First-principles data

rev-vdW-DF2 run on Cu(110) with one Cu atom 3.7 Å below the surface replaced by Ru finished: height of Ru above the clean surface's top atoms = -3.73 Å, displacement of Ru from the lattice site = 0.01 Å, distance from Ru to the nearest Cu = 2.57 Å, Bader charge of Ru = -0.21 e, largest displacement of a host atom = 0.05 Å
rev-vdW-DF2 run on Ru in place of one Si atom 4.5 Å below the Si-terminated CoSi2(111) surface finished: height of Ru above the clean surface's top atoms = -4.52 Å, displacement of Ru from the lattice site = 0.02 Å, distance from Ru to the nearest Co = 2.32 Å, distance from Ru to the nearest Si = 2.67 Å, Bader charge of Ru = -0.12 e, largest displacement of a host atom = 0.06 Å